First-principles data

r2SCAN+rVV10 gives Zr3Ti2Ga3(10-10) in P63/mcm, #193 a surface energy γ of 2.13 J/m^2.
r2SCAN meta-GGA gives Mg3MnNi8(10-14) in R3m, #160 a surface energy γ of 1.87 J/m^2.
r2SCAN meta-GGA predicts that hexagonal epsilon-NbN(10-11) has a surface energy γ of 1.54 J/m^2.
r2SCAN+rVV10 gives Pb4CrSn11Te16(301) in I4/mmm, #139 a surface energy γ of 0.37 J/m^2.
r2SCAN meta-GGA gives KCuZrS3(011) in Cmcm, #63 a surface energy γ of 0.47 J/m^2.
r2SCAN+rVV10 predicts that Y3PtO(010) in Cmcm, #63 has a surface energy γ of 1.11 J/m^2.
r2SCAN meta-GGA predicts that Fe7Ni3(105) in P4/mmm, #123 has a surface energy γ of 2.39 J/m^2.
r2SCAN meta-GGA predicts that the (010) surface of Cu4Te5Se in Pmmn has a surface energy γ of 0.25 J/m^2.
DFT (PBEsol) predicts that CuNbO3(111) in C2/m, #12 (remark: perhaps lowered by a distortion) has a surface energy γ of 0.54 J/m^2.
r2SCAN meta-GGA predicts that Fe4Ir3(11-1) in C2/m, #12 has a surface energy γ of 2.39 J/m^2.
r2SCAN meta-GGA gives the (10-17) surface of V4Ru5Zn in R-3m a surface energy γ of 2.71 J/m^2.
r2SCAN meta-GGA gives La3Au4(10-11) in R-3, #148 a surface energy γ of 0.99 J/m^2.
r2SCAN meta-GGA predicts that LaTiO2N(112) in I212121, #24 has a surface energy γ of 1.35 J/m^2.
r2SCAN meta-GGA gives Mn6AlGe(001) in C2/m, #12 a surface energy γ of 1.65 J/m^2.
r2SCAN meta-GGA gives Zr2Al(211) in I4/mcm, #140 a surface energy γ of 1.77 J/m^2.
r2SCAN+rVV10 predicts that the (12-32) surface of Y2ReAl3 in R-3m has a surface energy γ of 1.80 J/m^2.
r2SCAN meta-GGA predicts that Zr2Zn3Al(013) in Pmm2, #25 has a surface energy γ of 1.84 J/m^2.
r2SCAN meta-GGA predicts that ThB6(110) in Pm-3m, #221 has a surface energy γ of 1.67 J/m^2.
DFT-LDA predicts that Zr3ZnO(130) in Cmcm, #63 has a surface energy γ of 1.79 J/m^2.
r2SCAN meta-GGA gives Cu2HgSnTe3Se(100) in Cm, #8 a surface energy γ of 0.33 J/m^2.
r2SCAN meta-GGA predicts that BaGa(01-18) in R-3m, #166 has a surface energy γ of 0.45 J/m^2.
r2SCAN meta-GGA predicts that the (010) surface of Ag2CdSnTe2Se2 in P1 has a surface energy γ of 0.27 J/m^2.
r2SCAN meta-GGA gives Hf3Sn2(100) in P4/mbm, #127 a surface energy γ of 1.55 J/m^2.
r2SCAN meta-GGA gives the (151) surface of Y2Pt3In5 in Cmc21 a surface energy γ of 1.14 J/m^2.